First-principles data

* surface reaction SiH2N(CH3)2_ads → SiHN(CH3)2_ads + H_ads on single-crystal Mo(321): rev-vdW-DF2 (remark: this method missed its lab check) Ea from the adsorbed reactant 0.11 eV
* reaction Ru(C2H5)Cp(CO)2* → Ru(CH3CH)Cp(CO)2* + H* on Ru(0001) precovered with 3.8 NH per nm², 1.59 nm² cell: optB88-vdW//rev-vdW-DF2 (remark: the same calculation in rev-vdW-DF2 missed its lab check on clean surfaces' barriers) Ea from the adsorbed reactant 0.74 eV, ETS relative to the gas-phase reactant -1.51 eV, ΔETS relative to the clean surface (gas-phase reference for both) 0.79 eV
* SiF2I* dissociation into SiF2* and I* on the Si-terminated C49-TiSi2(021) surface (a < c < b): RPBE//rev-vdW-DF2 (remark: a pose with a barely broken bond is lower; the surface itself rearranges; an earlier saddle may be higher) Ea from the adsorbed reactant 0.41 eV
* surface reaction CCHCHCHC_ads → CCHCHCC_ads + H_ads on single-crystal Rh(211): r2SCAN+rVV10//rev-vdW-DF2 (remark: the same calculation in rev-vdW-DF2 missed its lab check; the slab's lower magnetic state isn't used) Ea from the adsorbed reactant 0.99 eV
* reaction Ir(acac)(CO)2* → Ir(CH3C(O)CC(CH3)O)(CO)2* + H* on Ir(211), acac: acetylacetonate: optB88-vdW//rev-vdW-DF2 (remark: the same calculation in rev-vdW-DF2 missed its lab check) Ea from the adsorbed reactant 1.12 eV, ETS relative to the gas-phase reactant -3.12 eV